{"formula": "NbSiC₂", "sg": "Pm, #6", "case": "+3.6% biaxial strain in the (001) plane", "xc": "DFT (PBEsol)", "strain energy Es [meV atom⁻¹]": 25.29, "average of the two in-plane principal stresses (tension taken as positive) [GPa]": 9.448}
{"formula": "lithium lead hydride LiPbH₃", "sg": "Pm3̄m, #221", "case": "on the lattice of LiBaH3", "xc": "DFT (PBE)", "Hill-averaged shear modulus GH [GPa]": 21.93, "Young's modulus (Voigt–Reuss–Hill average) [GPa]": 50.93, "elastic tensor component C11 [GPa]": 53.25, "elastic tensor component C12 [GPa]": 10.97, "elastic tensor component C44 [GPa]": 22.46, "polycrystalline Poisson's ratio ν (Hill average)": 0.161}
{"formula": "intermetallic CuSn", "sg": "R3̄m, #166", "xc": "PBE+SOC", "E_form [eV atom⁻¹]": 0.21}
{"formula": "thortveitite-type In₂Ge₂O₇", "case": "+1% uniaxial strain along [001], other dimensions held", "xc": "DFT (PBEsol)", "remark": "without LO-TO splitting", "maximum zone-center phonon frequency (no LO-TO splitting) [cm⁻¹]": 970}
{"formula": "tantalum titanium carbide TaTi₄C₅", "sg": "R3̄m, #166", "case": "+3% uniaxial strain along [0001]", "xc": "GFN1-xTB (tight binding)", "strain energy Es [meV atom⁻¹]": 9.053, "σ_uniaxial (tensile > 0) [GPa]": 10.53}
{"formula": "rutile-type RuO₂", "xc": "PET-OMat-S (machine-learned potential)", "Hill-averaged shear modulus GH [GPa]": 108.2, "Young's modulus (Voigt–Reuss–Hill average) [GPa]": 284.9, "elastic tensor component C11 [GPa]": 304.7, "elastic tensor component C12 [GPa]": 226.6, "elastic tensor component C13 [GPa]": 189.2, "elastic tensor component C33 [GPa]": 553.3}
{"formula": "TaSi₃C₄", "sg": "P3m1, #156", "xc": "PET-OMat-S (machine-learned potential)", "cell volume per atom [Å³ per atom]": 11.4}
{"formula": "SnMoSe₃Te", "sg": "P3m1, #156", "xc": "rev-vdW-DF2", "electronic density of states near the Fermi level (within about 0.2 eV) [states/eV per atom]": 0.289}
{"formula": "ordered Mg₀.₅Zn₀.₅Al₂O₄", "sg": "F4̄3m, #216", "xc": "DFT (PBE)", "calculated smallest direct gap [eV]": 4.509}
{"formula": "Cd2In2O5", "sg": "P63/mmc", "xc": "DFT (PBE)", "density [g/cm³]": 6.490, "mean NN distance [Å]": 2.182, "a-axis length [Å]": 3.579, "c-axis length [Å]": 24.65, "avg. NN distance at the Cd site (4 neighbors) [Å]": 2.210}
{"formula": "intermetallic Rh₂Pt", "sg": "R32, #155", "xc": "r²SCAN+rVV10", "remark": "doubtful: it includes the strain energy of another functional's geometry", "E_form [eV atom⁻¹]": 0.06}
{"formula": "LuAu₂B₂C", "sg": "I4/mmm, #139", "xc": "PET-OMat-S (machine-learned potential)", "E_form [eV atom⁻¹]": -0.08}
{"formula": "tungsten vanadium nitride W₄VN₅", "sg": "I4/m, #87", "case": "at 3 GPa", "xc": "DFT (PBEsol)", "volume change [%]": -0.851}
{"formula": "ordered Ta₀.₅Nb₀.₅Ru", "sg": "P4mm, #99", "case": "+4.5% biaxial strain in the (110) plane, other dimensions held", "xc": "r2SCAN meta-GGA", "mean NN distance [Å]": 2.717, "shortest Ru–neighbor distance in the first coordination shell [Å]": 2.622, "distance from ruthenium to the furthest atom in its first coordination sphere [Å]": 3.344}
{"formula": "antifluorite Mg₂Sn", "xc": "DFT (PBEsol)", "remark": "doubtful", "electronic density of states near the Fermi level (within about 0.2 eV) [states/eV per atom]": 0.083}
{"formula": "half-Heusler MgAuSn", "case": "at 4.5 GPa", "xc": "DFT (PBE)", "lowest zone-centre optic mode frequency (negative when imaginary) [cm⁻¹]": 140.8}
{"formula": "ordered Hf₀.₂₅Ti₀.₇₅N", "sg": "Cmmm, #65", "xc": "SCAN", "electronic density of states near the Fermi level (within about 0.2 eV) [states/eV per atom]": 0.404}
{"formula": "InAlN2", "sg": "P3m1", "case": "+2% uniaxial strain along [0001], other dimensions held", "xc": "GW (G0W0@PBE)", "calculated smallest direct gap [eV]": 1.506, "experiment": "Al0.5In0.5N (alloy, wurtzite, P63mc): optical gap = 2.56 eV (film, sputtered on sapphire, degenerate n-type 10^20-10^21 cm-3, Burstein-Moss shifted)"}
{"formula": "intermetallic PdPt₃", "sg": "Pm3̄m, #221", "xc": "DFT-LDA", "elastic tensor component C44 [GPa]": 107.5, "polycrystalline Poisson's ratio ν (Hill average)": 0.383, "isotropic aggregate VP [km s⁻¹]": 4.521, "shear sound speed (polycrystalline) [km s⁻¹]": 1.967, "θD from the mean sound velocity [K]": 270.8}
{"formula": "gallium niobium selenide GaNbSe₄", "sg": "P2/m, #10", "xc": "DFT (PBEsol)", "electronic density of states near the Fermi level (within about 0.2 eV) [states/eV per atom]": 0.356}
{"formula": "B1 TaC", "xc": "AM05", "bulk modulus [GPa]": 349, "experiment": "bulk modulus = 330 GPa (298 K, isothermal)"}
{"formula": "GaAlN2", "sg": "P3m1", "case": "+2.25% biaxial strain in the (0001) plane, other dimensions held", "xc": "PBE+D3(BJ)+SOC", "calculated smallest direct gap [eV]": 2.450}
{"formula": "half-Heusler YNiBi", "xc": "DFT (PBEsol)", "lowest zone-centre optic mode frequency (negative when imaginary) [cm⁻¹]": 152.5}
{"formula": "ordered In₁.₅Al₁.₅N₂P", "sg": "P3m1, #156", "case": "at 3 GPa", "xc": "DFT-LDA", "electronic density of states near the Fermi level (within about 0.4 eV) [states/eV per atom]": 0.092}
{"formula": "TiWO5", "sg": "Amm2", "case": "+1.5% biaxial strain in the (100) plane, other dimensions held", "xc": "DFT (PBE)", "mean NN distance [Å]": 1.907, "shortest O–neighbor distance in the first coordination shell [Å]": 1.836, "distance from oxygen to the furthest atom in its first coordination sphere [Å]": 2.052}
{"formula": "cubic diamond (C)", "case": "-3% biaxial strain in the (001) plane, other dimensions held", "xc": "GFN1-xTB (tight binding)", "electron band mass [m_0]": 0.35, "experiment": "unstrained C (diamond, Fd-3m): electron mass = 0.386 m_e (single crystal, conductivity, time-resolved cyclotron resonance)"}
{"formula": "FeNiGeO₄", "sg": "Pnma, #62", "xc": "PBE+U", "a-axis length [Å]": 10.62, "unit-cell parameter b [Å]": 6.157, "c-axis length [Å]": 4.948}
{"formula": "rock-salt YSe", "sg": "Fm-3m", "case": "at 4 GPa", "xc": "DFT (PBEsol)", "a-axis length [Å]": 5.613, "density [g/cm³]": 6.307, "mean NN distance [Å]": 2.806, "shortest Se–neighbor distance in the first coordination shell [Å]": 2.806, "distance from selenium to the furthest atom in its first coordination sphere [Å]": 2.806, "volume change [%]": -4.113, "experiment": "YSe (rock-salt, Fm-3m) at ambient pressure: a = 5.71 Å"}
{"formula": "ordered InAl₀.₅Ga₀.₅MgO₄", "sg": "Pm, #6", "case": "+2% uniaxial strain along [001]", "xc": "MS2", "calculated smallest direct gap [eV]": 2.409}
{"formula": "ruthenium cobalt nickel silicide RuCo₂NiSi₈", "sg": "R3m, #160", "case": "+2.25% biaxial strain in the (0001) plane", "xc": "DFT (PBE)", "cell volume per atom [Å³ per atom]": 13.8}
{"formula": "ZrO2", "sg": "P42/nmc", "case": "at 6 GPa", "xc": "DFT (PBE)", "static dielectric constant": 50.4, "experiment": "ZrO2 (tetragonal, P42/nmc) at ambient pressure: static permittivity = 26 (ceramic, 298 K, at 100 kHz)"}
{"formula": "Zn₄HfSiO₈", "sg": "I4̄, #82", "xc": "r2SCAN meta-GGA", "remark": "doubtful", "orientationally averaged effective hole mass (harmonic average) [m_0]": 3.393}